DFT results

compound & case & theory & density of states within about 0.2 eV of the Fermi level [states/eV per atom] \\
\hline
TaTe$_{2}$ & two-dimensional crystal & DFT (PBEsol) & 1.020 \\